Simulation summary

## half-Heusler ZrNiBi, (110) facet, 6.6 Å thick
r²SCAN results
electronic DOS in a window of about ±0.2 eV centered on the Fermi energy: 0.672 states/eV per atom

## orthorhombic Cs<sub>2</sub>SnBrI<sub>3</sub> (Immm, #71), neutral missing Sn atom (v<sub>Sn</sub>), 35 atoms per supercell
r²SCAN results
mean outward NN displacement Δr around the defect: 0.138 Å
maximum host-atom displacement: 0.347 Å